DFT results

Al2LiRh(110) slab in Fm-3m, thickness t = 12.7 Å; DFT-r2SCAN; calculated VBM–CBM gap: 0.00 eV
2H-tungsten(IV) telluride in P6_3/mmc, two-dimensional structure, thickness of 4 layers; PBE+rVV10L; calculated VBM–CBM gap: 0.87 eV; vs measured: WTe2 (1T', 6-layer polytype): band gap = 0.06 eV (quantum spin Hall monolayer on bilayer graphene/6H-SiC, scanning tunneling spectroscopy)
GeNaO5Ta in C2/c; PBE0; calculated VBM–CBM gap: 5.82 eV
Ag (metallic silver) in R-3m, (0001)-oriented surface, thickness t = 14.2 Å; SCC-DFTB (tight binding); calculated VBM–CBM gap: 0.00 eV; vs measured: bulk Ag (phase not stated): band gap = 0 eV (a metal, no gap)